DFT results

## CaYIn6 in #123, Y-site Hf (Hf_Y), 1 in 4
DFT-r2SCAN results
density of states within about 0.4 eV of the Fermi level: 0.430 states/eV per atom